Computed values

| Formula | System | Functional | Remark | Spin-up minus spin-down s-electron count in the atomic PAW sphere [electrons] | p-orbital spin population in the atom's PAW sphere [electrons] | d contribution to the atomic spin moment inside the PAW sphere [electrons] |
|---|---|---|---|---|---|---|
| underdense amorphous InGaZnO₄ of density 5.24 g/cm³ | In atom (neighbours O at 2.05, 2.08, 2.11, 2.24 and 2.26 Å; nearest metal In at 2.99 Å; 4.43 Å from the defect) at an O vacancy holding one H (charge 0; as H on metal; the missing O was bonded to 2 In and 2 Zn; nearest metals In at 1.8 Å, In at 2.2 Å, Zn at 2.3 Å, Zn at 2.5 Å and Ga at 4.0 Å) | HSE06 on r2SCAN geometries | a learned potential made the glass; this form is never the stable one in HSE06 | 0.002 | 0.002 | 0.001 |